compound	space group	method	result
C40H28MnN2O6	P-1	r2SCAN+rVV10 shifted to the HSE06 gap	calculated optical absorption onset relative to Eg 0.86 eV; threshold energy for direct absorption of 10 per micrometer 3.21 eV; α_direct at λ = 589 nm 0.00 per μm; photovoltaic efficiency limit of a 0.5 μm film from direct optical transitions 7.3 %
barium calcium sulfide (BaCaS2)	R-3m	r2SCAN+rVV10	conduction-band effective mass 0.44 m0
silver cobalt fluoride (AgCoF3)	R-3c	r2SCAN+U	Ag 4d PDOS per atom integrated over occupied states 10; centre of gravity of the occupied Ag 4d states with respect to the top of the valence band -0.88 eV; Co 3d PDOS per atom integrated over occupied states 7.1; centre of gravity of the occupied Co 3d states with respect to the top of the valence band -2.25 eV; F 2p PDOS per atom integrated over occupied states 5.7; centre of gravity of the occupied F 2p states with respect to the top of the valence band -4.16 eV
CrPHS	R3m	r2SCAN+rVV10	mean Bader basin volume V_Bader of Cr 8.9 Å^3; mean Bader basin volume V_Bader of P 15.4 Å^3; mean Bader basin volume V_Bader of H 8.7 Å^3; mean Bader basin volume V_Bader of S 21.1 Å^3